First-principles data

Task: estimate the HSE06 on r2SCAN geometries result for a Zn atom (bonded to 4 O; 3.47 Å from the defect) at interstitial H (charge -1; as H on metal; nearest metals Zn at 1.7 Å, In at 1.9 Å, In at 3.4 Å, Zn at 3.5 Å and Ga at 3.5 Å) in amorphous InGaZnO4 with a low mass density of 4.75 g cm⁻³ (remark: such values missed their lab check; a learned potential made the glass; usually not the lowest form at this charge; includes a lasting rearrangement of the glass).
Answer: zinc-67 quadrupolar coupling C_Q 18.7 MHz

Q: What does LAK on r2SCAN geometries give for a Zn atom (bonded to 4 O; 3.69 Å from the defect) at an O vacancy holding one H (charge +1; as H on metal; the missing O was bonded to 2 In and 2 Zn; nearest metals Zn at 2.2 Å, In at 2.2 Å, Zn at 2.6 Å, Zn at 2.6 Å and In at 2.7 Å) in non-crystalline In–Ga–Zn oxide with [In]:[Ga]:[Zn] = 5:1:6 (remark: such values missed their lab check; a learned potential made the glass)?
A: The zinc-67 quadrupolar coupling C_Q is 15.3 MHz.

Q: What does LAK on r2SCAN geometries give for a Zn atom (bonded to 4 O and 1 H; to 4 O without the defect; 1.71 Å from the defect) at interstitial H (charge -1; as H on metal; nearest metals Zn at 1.6 Å, Zn at 1.7 Å, Ga at 2.3 Å, Zn at 2.8 Å and In at 3.1 Å) in amorphous In-Ga-Zn oxide (In:Ga:Zn = 1:3:6) (remark: such values missed their lab check; a learned potential made the glass; usually not the lowest form at this charge)?
A: The zinc-67 quadrupolar coupling C_Q is -19.5 MHz.

Q: What does HSE06 on r2SCAN geometries give for a Zn atom (bonded to 4 O at 1.89 to 2.03 Å) in non-crystalline In–Ga–Zn oxide with [In]:[Ga]:[Zn] = 1:1:4 (defect-free, quenched sample 4) (remark: such values missed their lab check; a learned potential made the glass; the sign means little, as η is near 1)?
A: The zinc-67 quadrupolar coupling C_Q is -22.4 MHz.

Task: estimate the LAK on r2SCAN geometries result for a Zn atom (bonded to 4 O; 3.68 Å from the defect) at an O vacancy (charge +2; the missing O was bonded to 1 In and 3 Zn; nearest metals Zn at 2.0 Å, Zn at 2.3 Å, In at 2.6 Å, Zn at 2.7 Å and Zn at 3.3 Å) in amorphous ternary oxide containing indium and zinc in a mole ratio of 1 to 3 (remark: such values missed their lab check; a learned potential made the glass).
Answer: zinc-67 quadrupolar coupling C_Q 31.0 MHz

Task: estimate the r2SCAN with semicore states result for a Zn atom (bonded to 4 O at 1.90 to 2.33 Å) in non-crystalline In–Ga–Zn oxide with [In]:[Ga]:[Zn] = 2:1:2 (defect-free, quenched sample 4) (remark: such values missed their lab check; a learned potential made the glass).
Answer: zinc-67 quadrupolar coupling C_Q 31.4 MHz

Task: estimate the HSE06 on r2SCAN geometries result for a Zn atom (bonded to 4 O; 3.55 Å from the defect) at interstitial H (charge +1; as a hydroxyl; nearest metals Zn at 2.4 Å, Zn at 2.4 Å, Zn at 2.4 Å, Zn at 2.5 Å and Zn at 2.5 Å) in amorphous In-Zn oxide (In:Zn = 1:5) (remark: such values missed their lab check; a learned potential made the glass; the sign means little, as η is near 1).
Answer: zinc-67 quadrupolar coupling C_Q -15.3 MHz

Task: estimate the r2SCAN result for a Zn atom (bonded to 4 O; 2.93 Å from the defect) at an O vacancy (charge +2; the missing O was bonded to 3 Ga; nearest metals Ga at 2.3 Å, Ga at 2.6 Å, Ga at 2.8 Å, Ga at 2.8 Å and Zn at 2.9 Å) in non-crystalline In–Ga–Zn oxide with [In]:[Ga]:[Zn] = 1:3:2 (remark: such values missed their lab check; a learned potential made the glass).
Answer: zinc-67 quadrupolar coupling C_Q 27.9 MHz and η (EFG) 0.63

Q: What does LAK on r2SCAN geometries give for a Zn atom (bonded to 4 O; to 5 O without the defect; 2.83 Å from the defect) at an O vacancy holding one H (charge +1; as H on metal; the missing O was bonded to 1 In, 1 Ga and 2 Zn; nearest metals Ga at 1.7 Å, Zn at 2.1 Å, In at 2.5 Å, Zn at 2.8 Å and Zn at 3.5 Å) in non-crystalline In–Ga–Zn oxide with [In]:[Ga]:[Zn] = 4:2:3 (remark: such values missed their lab check; a learned potential made the glass; the sign means little, as η is near 1)?
A: The zinc-67 quadrupolar coupling C_Q is 24.8 MHz.